Simulation summary

crystal; symmetry; case; theory; remark; result
alpha-alumina; R-3c, rhombohedral; Zn-on-Al substitution adjacent to a Ga-on-Al substitution (ZnAl–GaAl), charge 0, spin 1/2, about C1 symmetry, nucleus: O with 3 Al at 1.88 to 2.02 Å, with the most spin; r2SCAN on HSE06 geometries; HSE06, which gave the structure, may spread the hole too far; "¹⁷O quadrupole coupling constant -7.70 MHz; Voronoi spin population of the atom 0.463 electrons"
gas-phase dissociative electron attachment e⁻ + ZrCp(NH2)2 → Zr(NH2)2 + Cp⁻; -; -; CCSD(T)//ωB97X-D3(BJ); "not checked against measurements; a ground state's spin is unsure"; Eth (thermochemical, 0 K) 2.88 eV
(-111)-oriented monoclinic ZrO2 after surface hydroxylation (4.5 × 10¹⁴ OH/cm² in bridging sites); -; "surface Zr atom (bonded to 6 O, and to F of the adsorbate; 1.6 Å below the adsorbate-free surface's top heavy atom) beside intact adsorbed XeF2, coverage 0.75 per nm²"; HSE06 ΔSCF on r2SCAN+rVV10 geometries; "its lab check passed, but had no case like this; its calibration, in a metal, may not carry over; at best metastable, as a reacted form is lower; less sure for a transition metal in a compound"; Zr 3d5/2 binding energy (referenced to the vacuum level of the adsorbate-free surface, calibrated to one measured line) 185.97 eV
HfSiO4; I41/amd; Y on Hf's site next to interstitial H, charge +1, spin 1/2, about C1 symmetry, nucleus: O with 1 Si at 1.60 Å, 1 Hf at 2.17 Å and 1 Y at 2.33 Å, 2.55 Å from the atom with the most spin; HSE06; -; "isotropic hyperfine parameter a for ¹⁷O -2.80 MHz; uniaxial hyperfine constant b of the oxygen-17 nucleus (A∥ = a + 2b) -8.15 MHz; ¹⁷O quadrupole coupling constant -3.51 MHz; quadrupole asymmetry parameter 0.61; Voronoi spin population of the atom 0.045 electrons; s contribution to the site's PAW-sphere spin magnetisation 0.001 electrons"